Crystal, Symmetry, System, Functional, Remark, "Most stable charge state (at the core, Fermi level at mid-gap) [e]", "Most stable charge state (in the bulk, Fermi level at mid-gap) [e]", "Transition level above the bulk valence band (0/-1, at the core) [eV]", "Transition level above the bulk valence band (0/-1, in the bulk) [eV]"
cubic Si, Fd3̄m, "substitutional Cr on the Si site at the 90° Shockley partial dislocation, Burgers vector 1/6⟨112⟩, line along ⟨110⟩, glide plane (111), core structure: glide set, with the single-period reconstruction, one defect per 15.4 Å of line", HSE06 on r2SCAN geometries, not checked against measurements, -1, 0.00, 0.43, 0.88